Computed values

r2SCAN+rVV10 gives the NbSbO5 (10-2) surface in C2/c a surface energy σ of 1.14 J/m². DFT (r2SCAN) predicts that Bi3Sc4Se in R-3m has a width of the photon-energy interval showing hyperbolic behaviour of 0.08 eV, a C*_ab of 2, a CIE 1976 lightness (L*) of 72, a colour coordinate a* of 0.00, a colour coordinate b* of -2 and a smallest eigenvalue of the plasma frequency tensor of 1.60 eV. optB86b-vdW gives ZrSe5 in Cmcm an exfoliation energy of 20.1 meV Å⁻². DFT (r2SCAN) gives NiCaSi3 in I4mm a modulus of rigidity (G) of 59 GPa and a modulus of elasticity of 149 GPa. Boltzmann equation in r2SCAN predicts that 2H-SiC in P63mc has a relative coherence contribution to the lattice thermal conductivity at 300 K (BTE, r2SCAN) of 0.01 %, a r2SCAN anisotropy ratio (max/min) of the lattice thermal conductivity κ_L at 300 K of 1.17, a lowest directional κ_L at 300 K (r2SCAN) of 428.99 W/m-K, a r2SCAN average phonon linewidth-to-frequency ratio at 300 K of 0.1 % and an average κ_L at 300 K (BTE, r2SCAN) of 477.40 W/m-K. Measurements on SiC (phase not stated) find a thermal conductivity of 4.9 W/(cm K) (substrate). hybrid DFT (HSE06) gives Ca2GeO4 in Pnma a calculated VBM–CBM gap of 5.44 eV. DFT (r2SCAN) gives Mg2Sc6N in Fm-3m a cell volume per atom of 21.2 A^3/atom. hybrid DFT (HSE06) predicts that AgHg2GaTe4 in I-42m has a largest eigenvalue of the κ_l tensor at 300 K (HSE06 + BTE) of 1.24 W/m-K.